DFT results

When intact adsorbed HexSH on bare Ru(0001) surface (surface coverage 0.99 nm⁻²) is calculated with r2SCAN on r2SCAN+rVV10 geometries (remark: at best metastable, as a reacted form is lower), the electron work function (EWF) with adsorbate is 3.86 eV.

We ran HSE06-D3(BJ)//r2SCAN+rVV10 on the reaction Sn* + NbF5(g) → [1 Nb in Sn's place, with 1 F adsorbed]* + SnF4(g) at a top Sn atom (originally bonded to 5 O) on bare rutile SnO2(110) (1.29 nm² cell) (remark: not checked against measurements; sensitive to the slab's thickness) and found that its ΔE of the conversion reaction is 0.61 eV.

When interstitial Ru in monoclinic HfO2 (P21/c) (net spin 1 μB at charge +3 and 2 μB at charge +2) is calculated with HSE06 (remark: a lower electronic state was found; the spin is unsure; such values missed their lab check), the spectral width of the emission at T = 0 K (e⁻ capture, initial q = +3) is 0.66 eV.

When SiC adsorbed on the Al-terminated RuAl(100) surface is calculated with RPBE//rev-vdW-DF2 (remark: the same calculation in rev-vdW-DF2 missed its lab check), the formation energy relative to CH$_{4}$(g), SiH$_{4}$(g) and H$_{2}$(g) is 2.81 eV.

When a pair made of an interstitial oxygen atom and an interstitial fluorine atom in diamond cubic Si (No. 227) (charge +1, C1 but nearly Cs symmetry, local vibrational mode: the 2nd highest of 3) is calculated with PBEsol at r2SCAN's lattice, the ω$_{harm}$ (64-site cell, 1 k-point) is 701 cm⁻¹.

We ran ωB97M-V//PBE0-D3(BJ) on the gas-phase reaction BH2(OiPr) → BH2(OH) + propene (remark: not checked against measurements) and found that its enthalpy of activation at 298 K (one step) is 250.7 kJ/mol, its single-step Gibbs free energy barrier at 298 K and 1 bar is 246 kJ/mol, its single-step Gibbs free energy barrier at 500 K and 1 bar is 243 kJ/mol and its single-step Gibbs free energy barrier at 700 K and 1 bar is 239 kJ/mol.

We ran scalar-relativistic r2SCAN on an isolated neutral Mo–Hg atom pair (lowest electronic state found, classical scattering, repulsive part of the potential, Mo projectile on a stationary Hg target, lab-frame energy) (remark: not checked against measurements) and found that its nuclear stopping cross section per target atom at a projectile energy of 148 eV is 356 eV Å², its nuclear stopping cross section per target atom at a projectile energy of 444 eV is 683 eV Å², its nuclear stopping cross section per target atom at a projectile energy of 1478 eV is 1330 eV Å² and its nuclear stopping cross section per target atom at a projectile energy of 4435 eV is 2220 eV Å².

When substitutional F on the O site in amorphous Ga-Zn-O (Ga:Zn = 1:1) (O site, first shell in the undefected cell: 2 Ga at 1.92, 1.96 Å + 2 Zn at 2.00, 2.21 Å) is calculated with HSE06 (relaxed in HSE06) (remark: a learned potential made the glass; not checked against measurements; one site in one model; the ion has left its site, so it's more like an interstitial near a neutral vacancy), the (+1/-1) CTL below the CBM is -0.44 eV.